DFT results

When the reaction Ru(acac)2(CO)2* → Ru(CH3C(O)CC(CH3)O)(acac)(CO)2* + H* on Al-terminated RuAl(100) precovered with 2.5 CH3 per nm² (1.61 nm² cell, acac: acetylacetonate) is calculated with harmonic transition-state theory on optB88-vdW//rev-vdW-DF2 (remark: the same calculation in rev-vdW-DF2 missed its lab check on clean surfaces' barriers; the barrier may be far too high, as the path may not begin at the reactant's lowest pose; any barrier to entering the layer is left out; may be too fast, as any rise to the separated fragments isn't counted), the log10 of the reaction probability per collision from the gas (300 °C, if the layer doesn't block it) is 0.0. When the reaction Ti(N(CH3)2)2Cl2* → Ti(CH3NCH2)(N(CH3)2)Cl2* + H* on Al-terminated Al3Ti(110) precovered with 17.1 H per nm² (1.4 nm² cell) is calculated with harmonic transition-state theory on RPBE//rev-vdW-DF2 (remark: the barrier may be far too high, as the path may not begin at the reactant's lowest pose; the layer rearranges into a higher form than its reference, and a lower one may exist; the search may have missed a lower arrangement of the layer; the barrier may be too low, as DFT didn't follow the whole path; may be too fast, as any rise to the separated fragments isn't counted), the log10 of the reaction probability per collision from the gas (300 °C, if the layer doesn't block it) is -23.4. We ran harmonic transition-state theory on r²SCAN+rVV10//rev-vdW-DF2 on the reaction Ti(N(CH3)2)2Cl2* → Ti(N(CH3)2)2Cl* + Cl* on Si-terminated C54-TiSi2(111) precovered with 7.3 CH3 per nm² (1.36 nm² cell) (remark: the same calculation in rev-vdW-DF2 missed its lab check on clean surfaces' barriers; the layer has a lower arrangement that the search missed; the surface itself rearranges; counts from the reactant's rearranged layer; the top may be too high, as its layer is in a higher form than the reactant's; may include a further rebuilding of the surface; may be too fast, as any rise to the separated fragments isn't counted) and found that its log10 of the reaction probability per collision from the gas (300 °C, if the layer doesn't block it) is -18.2. We ran harmonic transition-state theory on RPBE//rev-vdW-DF2 on the elementary step HCOOH* ⟶ COOH* + H* on a Rh(211) surface precovered with hexafluoroacetylacetonate at 1.7 nm⁻² (1.78 nm² cell, hfac: hexafluoroacetylacetonate) (remark: the layer has a lower arrangement that the search missed; the search may have missed a lower arrangement of the layer; any barrier to entering the layer is left out; the saddle is mainly another motion than the bond's breaking) and found that its log10 of the reaction probability per collision from the gas (300 °C, if the layer doesn't block it) is -6.7.